Simulation summary

We ran DFT-LDA on AgGaSeTe (No. 8) and found that its DOS within ~0.2 eV of EF is 0.412 states/eV per atom and its mean magnitude of the group velocity on the Fermi surface is 6.887 10⁵ m/s.

When an orthorhombic manganese phosphide(0 0 1) slab (No. 62) (8.8 Å film) is calculated with GGA-PBE, the DOS within ~0.2 eV of EF is 0.640 states/eV per atom, the spin polarisation near the Fermi level is -38.17 % and the largest atomic spin magnetic moment is 2.337 Bohr magnetons.

We ran GGA-PBEsol on an YPdGe(1 1 0) slab (No. 216) (4.5 Å film) and found that its DOS within ~0.2 eV of EF is 0.888 states/eV per atom.

When a (010) film of Ag2InSn (about 10 Å thick (on the ordered crystal's own axes), with Sb for the outermost In) is calculated with GGA-PBEsol (remark: doubtful), the DOS within ~0.2 eV of EF is 0.344 states/eV per atom.

When chromium monosilicide (No. 198) is calculated with GGA-PBE, the DOS within ~0.2 eV of EF is 1.038 states/eV per atom.

When the (110) surface of In (Im-3m) (13.4 Å film) is calculated with r²SCAN (remark: doubtful), the DOS within ~0.2 eV of EF is 0.503 states/eV per atom.

We ran GGA-PBEsol on a (11-20)-cut slab of tantalum carbide (about 8 Å thick, with Nb for the outermost Ta) (remark: doubtful) and found that its DOS within ~0.2 eV of EF is 0.399 states/eV per atom.

When a barium disilicide(11-20) slab (No. 191) (16.4 Å film) is calculated with PBE+D3(BJ) (remark: doubtful), the DOS within ~0.2 eV of EF is 0.373 states/eV per atom.

We ran GGA-PBEsol on the (11-20) surface of ScAuSi (P-6m2) (6.3 Å film) and found that its DOS within ~0.2 eV of EF is 0.533 states/eV per atom.

When a (001)-cut slab of vanadium monoboride (about 9 Å thick, with Ni for the outermost V) is calculated with GGA-PBE, the DOS within ~0.2 eV of EF is 0.558 states/eV per atom.

We ran DFT-LDA on SrPtGe3 (No. 107) and found that its DOS within ~0.2 eV of EF is 0.320 states/eV per atom.

When a W2Mo3(1 0 0) slab (No. 12) (19.4 Å film) is calculated with r²SCAN, the DOS within ~0.2 eV of EF is 0.619 states/eV per atom.

When the (100) surface of CaLi2 (I4/mmm) (13.3 Å film) is calculated with GGA-PBEsol, the DOS within ~0.2 eV of EF is 0.809 states/eV per atom.

We ran WC on a fcc gold(1 1 1) slab (21.2 Å film) and found that its DOS within ~0.2 eV of EF is 0.299 states/eV per atom.

We ran GGA-PBE on a nickel(II) sulfide(0 0 1) slab (No. 225) (14.0 Å film) and found that its DOS within ~0.2 eV of EF is 0.799 states/eV per atom.

When SnGeSe4 (No. 10) is calculated with revPBE+D3(BJ) (remark: doubtful), the DOS within ~0.2 eV of EF is 0.122 states/eV per atom.

When a two-dimensional (2D) nanosheet of ReSTe (No. 160) (2 layers) is calculated with DFT-LDA, the DOS within ~0.2 eV of EF is 0.823 states/eV per atom.

When the (10-10) surface of NiAuSn2 (P-3m1) (10.9 Å film) is calculated with GGA-PBE, the DOS within ~0.2 eV of EF is 0.610 states/eV per atom.

When a Na2Au(1 0 1) slab (No. 140) (11.0 Å film) is calculated with PBE+D4, the DOS within ~0.2 eV of EF is 0.314 states/eV per atom.

When a Cu2SeBr(11-20) slab (No. 160) (7.7 Å film) is calculated with GGA-PBEsol, the DOS within ~0.2 eV of EF is 0.537 states/eV per atom.

We ran r²SCAN on a RuCoPtNi(1 1 0) slab (No. 99) (5.6 Å film) and found that its DOS within ~0.2 eV of EF is 1.148 states/eV per atom, its spin polarisation near the Fermi level is -32.31 % and its largest atomic spin magnetic moment is 2.096 Bohr magnetons.

When the (0 0 1) facet of lautite (CuAsS) (10.7 Å film) is calculated with GGA-PBEsol, the DOS within ~0.2 eV of EF is 0.430 states/eV per atom.

We ran GGA-PBE on a B2 CoFe(1 1 0) slab (8.0 Å film) and found that its DOS within ~0.2 eV of EF is 0.617 states/eV per atom, its spin polarisation near the Fermi level is -57.73 % and its largest atomic spin magnetic moment is 2.894 Bohr magnetons.

When a nickel hydride(0 0 1) slab (No. 225) (11.2 Å film) is calculated with PW91 (remark: doubtful), the DOS within ~0.2 eV of EF is 0.488 states/eV per atom.